* (100) CaNdB<sub>12</sub> surface [Fm-3m]: r2SCAN meta-GGA surface energy σ 2.61 J/m2
* (104) CaIr<sub>2</sub>GaSi surface [P4/nmm]: r2SCAN meta-GGA surface energy σ 1.62 J/m2
* (100) spinel magnesium thioaluminate surface, another termination: r2SCAN meta-GGA (remark: may be polar) surface energy σ 0.86 J/m2
* (100) double perovskite La<sub>2</sub>CoIrO<sub>6</sub> surface: r2SCAN meta-GGA surface energy σ 1.37 J/m2
* (100) calcium scandate surface [Cmce]: r2SCAN meta-GGA (remark: may be polar) surface energy σ 2.31 J/m2
* (110) Pr<sub>3</sub>Cu<sub>4</sub>Si<sub>4</sub> surface [Immm]: r2SCAN meta-GGA surface energy σ 1.33 J/m2
* (211) platinum digermanide surface [Fm-3m]: r2SCAN meta-GGA surface energy σ 0.82 J/m2
* (103) NiAl<sub>2</sub> surface [I4/mmm], spin polarization neglected: r2SCAN meta-GGA surface energy σ 1.75 J/m2
* (110) Ca<sub>3</sub>Ga<sub>2</sub>Ge<sub>2</sub>SiO<sub>12</sub> surface [I4<sub>1</sub>/acd]: r2SCAN meta-GGA surface energy σ 1.44 J/m2
* (112) Li<sub>3</sub>AuS<sub>2</sub> surface [Ibam]: r2SCAN meta-GGA surface energy σ 0.54 J/m2
* (20-1) PbLa<sub>3</sub>O<sub>6</sub> surface [C2/c]: r2SCAN meta-GGA surface energy σ 0.75 J/m2
* (112) Nb<sub>2</sub>NiSi<sub>2</sub> surface [C2/m], spin polarization neglected: r2SCAN meta-GGA surface energy σ 2.34 J/m2
* (10-12) Sc<sub>4</sub>AlN<sub>3</sub> surface [P6<sub>3</sub>/mmc]: r2SCAN meta-GGA surface energy σ 1.74 J/m2
* (101) La<sub>3</sub>Ta<sub>2</sub>N<sub>6</sub> surface [I4/mmm]: r2SCAN meta-GGA surface energy σ 1.33 J/m2
* chalcopyrite CdSnP2 [I-42d], (103) surface: r2SCAN meta-GGA surface energy σ 0.73 J/m2
* (101) RhZn<sub>4</sub> surface [I4/m]: r2SCAN meta-GGA surface energy σ 1.37 J/m2
* (100) Au<sub>2</sub>HgIn<sub>2</sub>Sn surface [P-4m2]: r2SCAN meta-GGA surface energy σ 0.59 J/m2
* (103) Sc<sub>3</sub>TaRu<sub>4</sub> surface [I4/mmm]: r2SCAN meta-GGA surface energy σ 2.46 J/m2
* Li2CdI4 [I-42m], (211) surface: r2SCAN+rVV10 surface energy σ 0.23 J/m2
* (11-21) CaZn<sub>5</sub> surface [P6/mmm]: r2SCAN meta-GGA surface energy σ 1.02 J/m2
* (105) BiZr<sub>2</sub>O<sub>2</sub> surface [I4/mmm]: r2SCAN+rVV10 surface energy σ 1.19 J/m2
* (11-20) FeSb<sub>3</sub>(PO<sub>4</sub>)<sub>6</sub> surface [R3]: r2SCAN+U (remark: may be polar) surface energy σ 1.29 J/m2
* (0001) La<sub>3</sub>Cu<sub>2</sub> surface [R-3]: r2SCAN meta-GGA surface energy σ 0.79 J/m2
* Mg2Sn3O8 [P63mc], (0001) surface: r2SCAN meta-GGA (remark: may be polar) surface energy σ 0.95 J/m2
* Cd2Sn2As3P [C2], (101) surface: r2SCAN meta-GGA surface energy σ 0.61 J/m2
* (10-14) Mg<sub>3</sub>In<sub>2</sub>S<sub>6</sub> surface [R3]: r2SCAN+rVV10 (remark: perhaps lowered by a distortion) surface energy σ 0.76 J/m2
* TiTe5 [Cmcm], (041) surface: r2SCAN+rVV10 surface energy σ 0.25 J/m2
* (210) wurtzite-derived magnesium germanium nitride surface: r2SCAN+rVV10 (remark: may be polar) surface energy σ 2.23 J/m2
* (100) Tl<sub>2</sub>Cu<sub>2</sub>SnTe<sub>4</sub> surface [Fmm2]: r2SCAN meta-GGA (remark: perhaps lowered by a distortion) surface energy σ 0.17 J/m2
* (001) ScVP surface [Pnma]: r2SCAN meta-GGA surface energy σ 1.98 J/m2
* (201) Li<sub>3</sub>Sc<sub>5</sub>O<sub>8</sub> surface [P-4m2]: r2SCAN meta-GGA surface energy σ 1.24 J/m2
* EuIrSi3 [I4mm], (103) surface: r2SCAN meta-GGA surface energy σ 1.48 J/m2